Computed values

crystal	case	theory	remark	minimum Mo(ads)-Mo(surf) bond distance [Å]	shortest Cl–Mo bond length between adsorbate and surface [Å]	shortest O–Mo bond length between adsorbate and surface [Å]	length of the longest Mo-Cl bond within the adsorbed species [Å]	Mo-O bond length of the adsorbed species [Å]
MoOCl3 adsorbed on Mo(110) precovered with 5.3 O per nm²	1.12 nm² cell	rev-vdW-DF2	it may split as it lands	2.53	2.56	2.06	2.44	2.10